DFT results

TiNiSi<sub>4</sub> (R-3m), (11-20) slab, t<sub>film</sub> = 7.3 Å by PBE => surface energy γ 1.4 J m⁻²
HfSnO<sub>4</sub> (P-42<sub>1</sub>m), (100) slab, t<sub>film</sub> = 9.7 Å by r2SCAN (remark: doubtful: it includes the strain energy of another functional's geometry) => surface energy γ 1.5 J m⁻²
D019 Ti3Ga (P63/mmc), (0001) surface, 6.9 Å film by r2SCAN => surface energy γ 2.1 J m⁻²
Ti2Mo5 (C2/m), (100) surface, 9.8 Å film by MACE-MPA-0 (machine-learned potential) => surface energy γ 2.6 J m⁻²
B2NP (R3m), (11-20) surface, 4.3 Å film by PET-OMat-S (machine-learned potential) => surface energy γ 0.9 J m⁻²
Nb<sub>2</sub>CrFe (P4/mmm), (110) slab, t<sub>film</sub> = 4.3 Å by MACE-MPA-0 (machine-learned potential) => surface energy γ 2.0 J m⁻²
Ag<sub>2</sub>InGaSe<sub>4</sub> (I-4), (100) slab, t<sub>film</sub> = 12.0 Å by PBEsol => surface energy γ 0.6 J m⁻²
LiFe<sub>2</sub>ZnAs<sub>2</sub> (Pmma), (110) slab, t<sub>film</sub> = 7.7 Å by PBEsol (remark: doubtful) => surface energy γ 1.4 J m⁻²
V2CSi (R-3m), (11-20) surface, 8.6 Å film by PET-OMAD-S (machine-learned potential) => surface energy γ 2.7 J m⁻²
InScNP (R3m), (11-20) slab, t<sub>film</sub> = 3.8 Å by PBEsol => surface energy γ 0.5 J m⁻²
scheelite-type rubidium pertechnetate, (001) slab, t<sub>film</sub> = 6.5 Å by PET-OMat-S (machine-learned potential) => surface energy γ 0.1 J m⁻²
CuNiTe<sub>2</sub> (P-3m1), (10-10) slab, t<sub>film</sub> = 14.3 Å by PET-OMat-S (machine-learned potential) => surface energy γ 0.4 J m⁻²
Mg<sub>3</sub>Au (P6<sub>3</sub>/mmc), (0001) slab, t<sub>film</sub> = 17.0 Å by PET-MAD-S 1.6 (machine-learned potential) => surface energy γ 0.9 J m⁻²
ZnSiN<sub>2</sub> (zinc silicon nitride) (P3m1), (11-20) slab, t<sub>film</sub> = 7.6 Å by r2SCAN => surface energy γ 1.2 J m⁻²
PdTe<sub>2</sub> (palladium ditelluride) (Pa-3), (001) slab, t<sub>film</sub> = 16.9 Å by PBE => surface energy γ 0.2 J m⁻²
Cu<sub>2</sub>TeSe (P-6m2), (11-20) slab, t<sub>film</sub> = 10.1 Å by LDA (remark: doubtful: it includes the strain energy of another functional's geometry) => surface energy γ 0.6 J m⁻²
SrCd<sub>2</sub>As<sub>2</sub> (P-3m1), (10-11) slab, t<sub>film</sub> = 10.2 Å by PET-OMat-S (machine-learned potential) => surface energy γ 0.4 J m⁻²
alpha-aluminium, (111) slab, t<sub>film</sub> = 9.3 Å by LDA => surface energy γ 1.0 J m⁻²; vs observed: Al (Fm-3m): mean surface energy = 0.98 J/m² (crystal-vapor)
chalcopyrite copper indium disulfide (I-42d), (110) slab, t<sub>film</sub> = 7.8 Å by r2SCAN => surface energy γ 0.5 J m⁻²
InAl<sub>2</sub>P<sub>3</sub> (P3m1), (11-20) slab, t<sub>film</sub> = 4.0 Å by LDA (remark: doubtful: it includes the strain energy of another functional's geometry) => surface energy γ 0.8 J m⁻²
Co<sub>3</sub>Ge<sub>2</sub> (P-6m2), (11-20) slab, t<sub>film</sub> = 7.7 Å by MACE-MPA-0 (machine-learned potential) => surface energy γ 1.4 J m⁻²
FeMoSi<sub>2</sub> (P2<sub>1</sub>), (001) slab, t<sub>film</sub> = 14.0 Å by r2SCAN (remark: doubtful: it includes the strain energy of another functional's geometry) => surface energy γ 2.3 J m⁻²
Hf2Zr3C2N3 (Immm), (010) surface, 9.1 Å film by PBEsol => surface energy γ 1.7 J m⁻²
1T'-TaTe2 (C2/m), (010) surface, 7.2 Å film by PBEsol => surface energy γ 0.7 J m⁻²
CdZnO<sub>2</sub> (Cm), (010) slab, t<sub>film</sub> = 5.1 Å by LDA (remark: doubtful: it includes the strain energy of another functional's geometry) => surface energy γ 1.2 J m⁻²
TiMo2S4 (C2/m), (010) surface, 6.3 Å film by LDA (remark: doubtful: it includes the strain energy of another functional's geometry) => surface energy γ 1.3 J m⁻²
Sr<sub>2</sub>ZrTiO<sub>6</sub> (I4/m), (100) slab, t<sub>film</sub> = 5.7 Å by PBE => surface energy γ 0.8 J m⁻²
IrPd (P4/mmm), (110) slab, t<sub>film</sub> = 9.7 Å by PBE => surface energy γ 2.1 J m⁻²
In3PAs2 (P3m1), (11-20) surface, 4.3 Å film by PBE+D3(BJ) (remark: doubtful: it includes the strain energy of another functional's geometry) => surface energy γ 0.6 J m⁻²
CdSnSb2 (P3m1), (11-20) surface, 9.2 Å film by LDA (remark: doubtful: it includes the strain energy of another functional's geometry) => surface energy γ 0.4 J m⁻²
Rh2O3 (R-3c), (0001) surface, 7.0 Å film by WC (remark: doubtful: it includes the strain energy of another functional's geometry) => surface energy γ 1.4 J m⁻²
B20 ruthenium monosilicide, (001) slab, t<sub>film</sub> = 4.7 Å by PBE => surface energy γ 2.0 J m⁻²